Calculated properties

At the r2SCAN level, Ba2 Si6 Sr1 (R-3) shows a compression modulus of 56 GPa.

According to PBEsol, RbAgHfF6 (P312) has a compression modulus of 21 GPa.

According to PBEsol, Cu2 Li1 Si1 (Fm-3m) (external pressure of 10 GPa) has a compression modulus of 163 GPa.

At the PBEsol level, cubic perovskite magnesium metastannate shows a compression modulus of 167 GPa.

At the PET-OMat-S (machine-learned potential) level, Ga2BP3 (P3m1) shows a compression modulus of 94 GPa.

At the PBEsol level, Cd3 S5 Se1 Zn3 (P3m1) shows a compression modulus of 66 GPa.

According to PBEsol, ordered PbSnSeTe0.5S0.5 (Cm) has a compression modulus of 53 GPa.

According to PBEsol, CsLiCdTeSe (C2221) has a compression modulus of 22 GPa.

According to PET-MAD-S 1.6 (machine-learned potential), ordered Hg0.75Cd0.25Se0.5Te0.5 (R3m) has a compression modulus of 42 GPa.

At the PET-OMAD-S (machine-learned potential) level, Cl4 Hg1 In2 Pb1 (C2/m) shows a compression modulus of 20 GPa.

At the MACE-MPA-0 (machine-learned potential) level, Ta4AuC2S (P-6m2) (remark: doubtful: it relaxed to a cell whose proportions differ from the given one's by over 8%) shows a compression modulus of 189 GPa.

According to MACE-MPA-0 (machine-learned potential), In1 Ni1 Ru1 Sc1 (F-43m) has a compression modulus of 139 GPa.

According to PBEsol, Hf4Si2CN (P-3m1) has a compression modulus of 182 GPa.

At the PET-MAD-S 1.6 (machine-learned potential) level, ZrNb2C2 (Immm) shows a compression modulus of 187 GPa.

According to PBEsol, Ag1 Au1 Cu4 (F-43m) has a compression modulus of 154 GPa.

According to PET-OMAD-S (machine-learned potential), AlInGaAsP2 (C2221) has a compression modulus of 70 GPa.